S on O's site next to interstitial H in monoclinic HfO2 in P21/c (on the O site with 3 Hf neighbours at a mean 2.08 Å, net spin 0 μB at charge +1 and 1 μB at charge 0) was studied in DFT-r2SCAN (remark: one charge is never the lowest (negative U); such energies were too low in their lab check), where its vertical photoionization energy (electron release from charge 0) equals 0.83 eV.